Computed values

Task: estimate the r2SCAN result for O_{i} migration in NV2 (P-31m, No. 162) (highest-energy transition state of (001) in-plane migration, O neighboring 4 V).
Answer: nearest O–V separation 1.85 Å, distance between the O atom and the closest V site of the perfect lattice 1.38 Å and O hop length 1.47 Å